Simulation summary

compound; case; method; remark; result
AlN (wurtzite), Er content 4.17% of cation sites; zero stress, single Al₄₆Er₂N₄₈ SQS, homogeneous polarization switching via the nonpolar h-BN-like phase; r²SCAN+rVV10; 4f levels left out; "volume per cation site (at the transition state) 20.09 Å³; c/a ratio (at the transition state) 1.294; computed band gap (at the transition state) 3.67 eV"
ZnO (wurtzite), Mg content 16.7% of cation sites; (0001) epitaxial film, -3% biaxial strain, alloy modeled by one Zn₄₀Mg₈O₄₈ SQS; r²SCAN+rVV10; -; "volume per cation site 22.71 Å³; c/a ratio 1.702; mean internal parameter u 0.3657; mean in-plane stress (positive if tensile) -6.9 GPa"
HfO₂:Ce (Pca2₁, Ce on 6.25% of cation sites); (001) epitaxial film, -3% biaxial strain, alloy modeled by one Hf₃₀Ce₂O₆₄ SQS; r²SCAN+rVV10; -; "volume per cation site 32.30 Å³; mean polar displacement of the anions from their fluorite sites 0.297 Å; mean in-plane stress (positive if tensile) -15.7 GPa"
polar o-phase of HfO₂ (Pca2_1) with Sn substituting 3.12% of the cations and 3.12% of the O sites left vacant without charge compensation; stress-free, one SQS (Hf₃₁SnO₆₂), homogeneous switching, polar layers become spacers and spacers become polar; r²SCAN+rVV10; another path to the same state is lower; "volume per cation site (at the transition state) 35.24 Å³; computed band gap (at the transition state) 2.30 eV"
polar orthorhombic Hf₀.₅Zr₀.₅O₂ (space group 29) with cation-site La at 6.25% and compensating O vacancies on 1.56% of the O sublattice; zero stress, one Hf₁₅Zr₁₅La₂O₆₃ special quasirandom structure (SQS); r²SCAN+rVV10; -; "volume per cation site 34.17 Å³; mean polar displacement of the anions from their fluorite sites 0.278 Å"
layered hexagonal Al₀.₈₃Sc₀.₁₇N doped with 2.08 cat% In, held flat; zero stress, one Al₃₉Sc₈InN₄₈ special quasirandom structure (SQS); r²SCAN+rVV10; -; "volume per cation site 20.80 Å³; c/a ratio 1.257"
Hf₀.₅Zr₀.₅O₂:Ti (Pca2₁, Ti on 6.25% of cation sites); (001) epitaxial film, -2% biaxial strain, alloy modeled by one Hf₁₅Zr₁₅Ti₂O₆₄ SQS; r²SCAN+rVV10; -; "volume per cation site 32.31 Å³; mean polar displacement of the anions from their fluorite sites 0.304 Å; mean in-plane stress (positive if tensile) -9.9 GPa"
cubic zinc-blende AlN with 12.5% of the cations substituted by Mg and 12.5% by Hf; zero stress, one Al₃₆Mg₆Hf₆N₄₈ special quasirandom structure (SQS); r²SCAN+rVV10; -; volume per cation site 22.42 Å³
Al₀.₆₇Sc₀.₃₃N (wurtzite), Y content 8.33% of cation sites; zero pressure, single Al₂₈Sc₁₆Y₄N₄₈ SQS realization, lowest switching path found with all atoms free to move independently, 48 f.u.; r²SCAN+rVV10; -; "volume per cation site (at the transition state) 24.05 Å³; c/a ratio (at the transition state) 1.444; computed band gap (at the transition state) 2.63 eV"
zinc blende GaN with B on 16.7% of the cation sites; stress-free, one quasi-random Ga40B8N48 cell; r²SCAN+rVV10; -; volume per cation site 20.50 Å³
polar orthorhombic Hf₀.₅Zr₀.₅O₂ (space group 29) with cation-site Er at 18.8% and compensating O vacancies on 4.69% of the O sublattice; zero stress, one Hf₁₃Zr₁₃Er₆O₆₁ special quasirandom structure (SQS); r²SCAN+rVV10; "the polar phase is strongly distorted; a more distorted form of the stress-free polar phase is lower"; "volume per cation site 34.30 Å³; mean polar displacement of the anions from their fluorite sites 0.205 Å"
non-polar orthorhombic (Pbcn) HfO2 with Al on 6.25% of the cation sites, compensating vacancies on 1.56% of the O sites and uncompensated vacancies on 1.56% of the O sites; zero stress, one Hf₃₀Al₂O₆₂ special quasirandom structure (SQS); r²SCAN+rVV10; -; volume per cation site 35.60 Å³
polar Pca2₁ phase of HfO₂ with 12.5 cat.% Al and F on 6.25% of anion sites; zero stress, one Hf₂₈Al₄O₆₀F₄ SQS supercell, coherent switching, oxygen moving across the cation planes, Pbcm pathway; r²SCAN+rVV10; a more distorted form of the stress-free polar phase is lower; "volume per cation site (at the transition state) 31.88 Å³; computed band gap (at the transition state) 4.60 eV"
calcium-doped ZrO₂, monoclinic P21/c polymorph, 3.12% cation-site substitution, 1.56% of O sites vacant as compensation; +2% biaxial strain relative to the polar phase's (111) plane, lowest-energy orientation for this phase, one Zr₃₁CaO₆₃ SQS cell; r²SCAN+rVV10; -; "volume per cation site 34.12 Å³; mean in-plane stress (positive if tensile) -1.7 GPa"
rock salt GaN with Mg on 25% of the cation sites and Zr on 25% of the cation sites; stress-free, one quasi-random Ga24Mg12Zr12N48 cell; r²SCAN+rVV10; -; volume per cation site 20.80 Å³
layered hexagonal (held flat) AlN with B on 4.17% of the cation sites; clamped to the wurtzite phase's (0001) plane at -3% biaxial strain, one quasi-random Al46B2N48 cell; r²SCAN+rVV10; -; "volume per cation site 18.53 Å³; c/a ratio 1.601; mean in-plane stress (positive if tensile) -52.1 GPa"